DFT results

6-cation-layer free-standing (10-10) slab of hexagonal wurtzite ZnO (P63mc), 1 Be_Zn in a bare 2×1 cell of 34 Å², dopants in the first subsurface cation layer by r²SCAN+rVV10 (remark: not checked against measurements) => ⟨ECoN⟩ of Be 4.0, average bond length around beryllium 1.692 Å, avg. Be partial charge (Bader) 1.74 e, mean per-bond change in bond vector at large distances from the dopants 0.01 Å
Pca2_1 Hf0.5Zr0.5O2 (001) slab in vacuum (6 cation layers), P along c, Hf and Zr in alternate planes, 1×2 periodicity, 2 OH⁻ on the positive polar surface and 2 H⁺ on the negative polar surface, doping 1 Be_Hf and 1 V_O per 53 Å², dopant sites in the top cation layer of the positive polar surface by r²SCAN+rVV10 (remark: not checked against measurements; includes a lasting rearrangement of the host) => ⟨ECoN⟩ of Be 3.0, average bond length around beryllium 1.576 Å, avg. Be partial charge (Bader) 1.73 e, min. V_O–Be spacing 2.51 Å, mean per-bond change in bond vector at large distances from the dopants 0.01 Å